Computed values

With LAK, we obtain for tetragonal TiRuAl5 [P4/mmm, No. 123] (under biaxial strain of -3% in the (001) plane) an electronic density of states near the Fermi level (within about 0.2 eV) of 0.332 states/eV per atom. Calculations on tetragonal ScPt6Cd [P4/mmm, No. 123] with HSE06 (remark: without LO-TO splitting) yield an ω_max(Γ) of 251 cm⁻¹.